KLiSiF6 [P-31c] by r²SCAN+rVV10 -> static permittivity 4.5
Ruddlesden–Popper Nd2Ti2O5S2 by r²SCAN -> static permittivity 87.1
Cu4HfS4 [I-42m] by r²SCAN+rVV10 -> static permittivity 9.1
KVO3 [Pbcm] by r²SCAN -> static permittivity 12.2; vs experimental value: static permittivity 9.5 (single crystal, along Z)